With r2SCAN+rVV10, we obtain for Ga-substituted polar orthorhombic ZrO2 with Ga on 6.25% of cation sites and 1.56% of the O sites vacant to compensate it (film orientation (111), biaxial strain +2%, one Zr30Ga2O63 SQS, switching path: uniform, via tetragonal) (remark: not checked against measurements; the tetragonal structure is distorted; the reversed state isn't stable) a barrier to reach the tetragonal phase of 10.9 meV per formula unit.